Simulation summary

formula, space group, method, calculated electronic band gap [eV]
Mg6Cu16Si7, Fm-3m, r²SCAN, 0.00